Calculated properties

Formula & Space group & Case & Theory & Result \\
\hline
tetragonal Ca$_2$ZnSbN & P4/mmm & n-type conduction & HSE06 + SOC & (S²σ/τ)_max at T = 300 K 5.2 ×10¹⁰ W/(m K² s); (S²σ/τ)_max at T = 600 K 13 ×10¹⁰ W/(m K² s); (S²σ/τ)_max at T = 900 K 21 ×10¹⁰ W/(m K² s) \\
trigonal PdZrF$_6$ & P-31c & - & DFT-r2SCAN & √⟨u²⟩ per Cartesian component for Pd at 298 K 0.098 Å; √⟨u²⟩ per Cartesian component for Zr at 298 K 0.095 Å; √⟨u²⟩ per Cartesian component for F at 298 K 0.135 Å \\
monoclinic ordered Mg$_{0.5}$Cd$_{0.5}$Te & Pm & - & r2SCAN+rVV10 & √⟨u²⟩ per Cartesian component for Mg at 0 K 0.064 Å; √⟨u²⟩ per Cartesian component for Cd at 0 K 0.049 Å; √⟨u²⟩ per Cartesian component for Te at 0 K 0.045 Å \\
LiHgPO4 & P-421m & holes & HSE06 + SOC & (S²σ/τ)_max at T = 300 K 28 ×10¹⁰ W/(m K² s); (S²σ/τ)_max at T = 600 K 56 ×10¹⁰ W/(m K² s); (S²σ/τ)_max at T = 900 K 74 ×10¹⁰ W/(m K² s) \\
monoclinic Ca$_2$Si$_5$N$_8$ & Cc & - & DFT-r2SCAN & average linear TEC at T = 100 K 0.6 10⁻⁶/K; average linear TEC at T = 200 K 1.6 10⁻⁶/K; average linear TEC at T = 300 K 2.5 10⁻⁶/K; average linear TEC at T = 400 K 3.3 10⁻⁶/K; average linear TEC at T = 500 K 3.8 10⁻⁶/K; average linear TEC at T = 700 K 4.3 10⁻⁶/K \\
triclinic Sr$_2$WN$_3$ & P-1 & - & DFT-r2SCAN & avg. on-site spring constant k of Sr 98 N/m; avg. on-site spring constant k of W 689 N/m; avg. on-site spring constant k of N 224 N/m \\
orthorhombic YCuO$_3$ & Pnma & T/K = 600 & DFT-r2SCAN & κ$_L$ along a 3.0 W/mK; lattice thermal conductivity along [010] 6.7 W/mK; κ$_{lat}$ (c axis) 4.2 W/mK \\
HoZn & Pm-3m & - & DFT-r2SCAN & superconducting gap parameter Δ without local 4f moments 0.37 meV; superconducting gap spread without 4f moments 56 %; London penetration length excluding 4f moments 56 nm; superconducting ξ with 4f magnetism excluded 140 nm; Sommerfeld constant γ including the electron-phonon factor (1 + λ) 7.7 mJ/(K² mol of formula units); total density of states at E$_F$ (spin up + spin down) 1.00 per eV per atom \\
rock-salt RbH & Fm-3m & - & r2SCAN+rVV10 and r2SCAN & frequency of the most intense IR-active phonon 469 cm⁻¹; integrated IR intensity (strongest peak) 3048 km/mol; sum of infrared (IR) band intensities 3048 km/mol; max. polar LO freq. 766 cm⁻¹ \\
tetragonal ordered CdSe$_{0.5}$S$_{0.5}$ & P-4m2 & mobile holes (h⁺) & HSE06 + SOC & thermopower at 300 K for a doping level of 1e+18 cm⁻³ 497 uV/K; thermopower at 300 K for a doping level of 1e+19 cm⁻³ 307 uV/K; thermopower at 300 K for a doping level of 1e+20 cm⁻³ 148 uV/K; thermopower at 300 K for a doping level of 1e+21 cm⁻³ 56 uV/K \\
CsNdZnTe3 & Cmcm & at 300 K & r2SCAN+rVV10 & median phonon mean free path for heat conduction 12 nm; median group velocity of heat-carrying phonons 1.3 km s⁻¹; median relaxation time τ of the heat carriers 9.6 ps \\
triclinic Ba$_3$NbO$_6$ & P1 & - & r2SCAN and HSE06 & ε$_∞$ 4.17; lattice contribution to the static dielectric constant 17.4; refractive index 2.04; birefringence magnitude 0.300; normal-incidence reflectance below the band gap 0.117; electronic polarisability 21.5 Å³ per formula unit \\